Calculated properties

artroeite (AlF3H2O2Pb), neutral point defect F(i), 36-atom simulation cell by GGA-PBEsol => net spin magnetization integrated over the cell 1 Bohr magnetons, largest on-site spin moment 0.157 Bohr magnetons
monoclinic Al2P4Sr3 (C2/c, monoclinic), point defect Ti(Al), doped with 25% titanium by HLE17 => net spin magnetization integrated over the cell 1 Bohr magnetons, largest on-site spin moment 0.943 Bohr magnetons
rhombohedral Al7As5Sb2 (R3m, rhombohedral), point defect Sn(Al) (site 7 of 7), substituted fraction x = 1/21 by GGA-PBEsol (remark: doubtful) => net spin magnetization integrated over the cell 0.319 Bohr magnetons, largest on-site spin moment 0.050 Bohr magnetons
Ba2ZnBi2 (C2/c), Sb substituting for Zn, 1 in 6 by GGA-PBEsol => net spin magnetization integrated over the cell 0.958 Bohr magnetons, largest on-site spin moment 0.121 Bohr magnetons